First-principles data

Formula; Symmetry; Case; Theory; Remark; Result
Sn2KI4Br; I4/mcm; (101) face; DFT-r2SCAN; -; E_vac − E_VBM 6.1 eV
bismuth rhodium oxide BiRhO3; Pnma; -; DFT-r2SCAN; with spin-orbit coupling; energy relative to competing phases 34 meV atom⁻¹